Calculated properties

monoclinic ZrO2 in P21/c, F on O's site next to Ga on Zr's site, charge 0, on the O site with 3 Zr at 2.05 to 2.16 Å; r2SCAN meta-GGA (remark: such values missed their lab check); initial-state O 1s BE shift vs. pristine bulk (one atom, 5.2 Å from defect center) 0.15 eV; initial-state O 1s BE shift vs. pristine bulk (one atom, 5.3 Å from defect center) -0.14 eV